| Formula | System | Functional | Remark | Result |
|---|---|---|---|---|
| am-InGaZnO4 | In atom (neighbours O at 2.07, 2.07, 2.10, 2.12 and 2.48 Å; nearest metal In at 2.98 Å; 2.34 Å from the defect) at interstitial H (charge +1; as a hydroxyl; nearest metals In at 2.3 Å, Ga at 2.4 Å, In at 2.5 Å, Ga at 2.6 Å and Ga at 2.9 Å) | r²SCAN | such values missed their lab check, which had only other elements; a learned potential made the glass | indium-115 quadrupolar coupling C_Q -242 MHz; asymmetry parameter η of the electric field gradient tensor 0.38 |
| silicon (100) surface in the 2×1 reconstruction with one fluorine atom bonded to each dimer atom | Cl atom (bonded to Si of the surface) of reacted SiHCl3 (split into Cl2FHSi (with F from the slab, with no bond to the surface) and Cl (on Si)), coverage 0.85 per nm² | HSE06 ΔSCF on r²SCAN+rVV10 geometries | not checked against measurements; other products may be lower | Cl 2p3/2 CLS vs. Si-bonded Cl in gas-phase SiHCl3 -1.49 eV |